Q: What does HSE06-D3(BJ) on r2SCAN+rVV10 geometries give for free-standing pristine monolayer 1H-MoS2 (in a periodic sheet of 81 atoms)?
A: The calculated gap between the filled and empty levels at Γ is 2.17 eV.

Task: estimate the HSE06-D3(BJ) on r2SCAN+rVV10 geometries result for one Kr atom on free-standing monolayer h-BN with a ten-atom hole (two fused rings) whose 8 rim atoms each carry one H (the relaxed defect's two sides differ, and one is called the upper, in its physisorption well on the way out below).
Answer: calculated E_LUMO − E_HOMO at Γ (94 sheet atoms per periodic cell) 5.63 eV

Task: estimate the HSE06-D3(BJ) on r2SCAN+rVV10 geometries result for one H2 molecule on free-standing monolayer h-BN with a divacancy (in its physisorption well) (remark: the molecule can also react with the sheet).
Answer: calculated E_LUMO − E_HOMO at Γ (70 sheet atoms per periodic cell) 3.49 eV